Simulation summary

CuAu-I ordered InGaAs2 [P-4m2], S_As-H_i complex, In and Ga in alternate (001) planes (the real alloy is mostly random), charge 0, atom: As with 2 Ga at 2.45 to 2.46 Å and 2 In at 2.61 to 2.64 Å, 3.0 Å from the defect
functional: r²SCAN
Bader charge of As (ground state): -0.70 e
change in the Bader charge of As (from the perfect crystal): -0.01 e